Calculated properties

SevenNet-0 (machine-learned potential) predicts that neutral Vac_{Ge} (site 8 of 13) in SnGe13Si2 (P3m1, #156) (vs. pure elements, 64 atoms/cell) has a ΔE_f of 0.6 eV.
optB88-vdW predicts that neutral Si_{Ni} in NiSi (Pmmn, #59) (Ni-rich case, periodic cell with 32 atoms) (remark: doubtful: it includes the strain energy of another functional's geometry) has a ΔE_f of 4.4 eV.
SevenNet-l3i5 (machine-learned potential) gives neutral Vac_{Sb} in Ga2AlInAs2BiSb (Pm, #6) (vs. pure elements, 32 atoms/cell) a ΔE_f of 1.5 eV.
GGA-PBEsol predicts that neutral Vac_{Mg} (site 2 of 2) in Mg2GaAl3O8 (P1, #1) (vs. pure elements, 28 atoms/cell) (remark: doubtful: it relaxed to a cell whose proportions differ from the given one's by over 8%) has a ΔE_f of 8.6 eV.
GGA-PBE predicts that neutral Si_{Cr} in LiCrSi2O6 pyroxene (C2/c, #15) (vs. pure elements, 40 atoms/cell) has a ΔE_f of 0.4 eV.
LAK predicts that neutral Si_{Ti} (site 1 of 2) in Ti5SiN8 (I-4, #82) (vs. pure elements, 28 atoms/cell) (remark: doubtful: it includes the strain energy of another functional's geometry) has a ΔE_f of 0.6 eV.
GGA-PBE predicts that neutral Mg_{i} in Mg3AsSb (Pmm2, #25) (vs. pure elements, 30 atoms/cell) has a ΔE_f of 0.7 eV.
GFN1-xTB (tight binding) gives neutral Vac_{Ge} (site 1 of 2) in R8 Ge (R-3, #148) (vs. pure elements, 32 atoms/cell) (remark: doubtful: it includes the strain energy of another functional's geometry) a ΔE_f of 0.6 eV.
MACE-MPA-0 (machine-learned potential) gives neutral Vac_{Ga} (next to 1 P and 3 Sb) in Ga2PSb (R3m, #160) (vs. pure elements, 32 atoms/cell) a ΔE_f of 1.3 eV.
GGA-PBE predicts that neutral Ti_{Al} (13-fold site) in Ti6Ir7Al16 (Fm-3m, #225) (vs. pure elements, 29 atoms/cell) has a ΔE_f of -0.2 eV.
TPSS gives a neutral La interstitial in L12 LaSn3 (Pm-3m) (32-atom cell, La-rich) (remark: doubtful: it includes the strain energy of another functional's geometry) a ΔE_f of 1.0 eV.
GGA-PBE gives neutral Vac_{Si} (site 4 of 4) in ZrTiSi4 (Amm2, #38) (vs. pure elements, 54 atoms/cell) (remark: doubtful: it includes the strain energy of another functional's geometry) a ΔE_f of 1.3 eV.